At the DFT (PBEsol) level, the (010) surface of AgAu2 (space group Immm) (6.1 Å film) shows an average DOS within approximately ±0.2 eV of the Fermi level of 0.296 states/eV per atom. According to DFT (r2SCAN), the FeCoSi4(100) surface (space group C2/m) (12.3-Å-thick slab) (remark: doubtful) has an average DOS within approximately ±0.2 eV of the Fermi level of 0.586 states/eV per atom. According to r2SCAN+rVV10, LaNiZn (space group P-62m) has an average DOS within approximately ±0.2 eV of the Fermi level of 0.693 states/eV per atom. According to DFT (PBE), a 2D form of ReSTe (space group P6_3mc) (4-layer slab) has an average DOS within approximately ±0.2 eV of the Fermi level of 0.801 states/eV per atom. At the DFT (r2SCAN) level, the (001) surface of Ti (space group Fm-3m) (16.2 Å film) shows an average DOS within approximately ±0.2 eV of the Fermi level of 1.796 states/eV per atom. According to DFT (PBE), the (10-11) surface of Ag (space group R-3m) (12.3 Å film) has an average DOS within approximately ±0.2 eV of the Fermi level of 0.267 states/eV per atom. At the optB88-vdW level, the (001) surface of Ag2Cd (space group Immm) (18.0 Å film) shows an average DOS within approximately ±0.2 eV of the Fermi level of 0.309 states/eV per atom. According to DFT-LDA, a 2D form of ordered ZrS0.5SeTe0.5 (space group Pm) (thickness 1 layer) (remark: doubtful) has an average DOS within approximately ±0.2 eV of the Fermi level of 0.139 states/eV per atom. According to PBE+SOC, the hcp Lu(0001) surface (10.9-Å-thick slab) has an average DOS within approximately ±0.2 eV of the Fermi level of 2.208 states/eV per atom. According to DFT (PBE), the Ru2PtNi(010) surface (space group C2/m) (5.4-Å-thick slab) has an average DOS within approximately ±0.2 eV of the Fermi level of 1.880 states/eV per atom. According to DFT-LDA, BiTaSe4 (space group Cm) has an average DOS within approximately ±0.2 eV of the Fermi level of 0.351 states/eV per atom. According to DFT (PBEsol), Al2CS (space group R-3m) (remark: doubtful) has an average DOS within approximately ±0.2 eV of the Fermi level of 0.042 states/eV per atom. At the DFT (PBEsol) level, BiPd (space group P6_3/mmc) shows an average DOS within approximately ±0.2 eV of the Fermi level of 0.476 states/eV per atom. According to rVV10+U, a (111) slab of GdPt3 (thickness: approx. 9 Å) has an average DOS within approximately ±0.2 eV of the Fermi level of 0.914 states/eV per atom, a spin polarization near EF of -1.09 % and a maximum local spin moment of 6.896 Bohr magnetons. According to vdW-DF-cx, the PdNi(001) surface (space group Pmmn) (16.2-Å-thick slab) has an average DOS within approximately ±0.2 eV of the Fermi level of 1.764 states/eV per atom, a spin polarization near EF of -80.98 % and a maximum local spin moment of 0.857 Bohr magnetons. According to PBE+D3, the CuZn(11-20) surface (space group R-3m) (5.3-Å-thick slab) has an average DOS within approximately ±0.2 eV of the Fermi level of 0.317 states/eV per atom.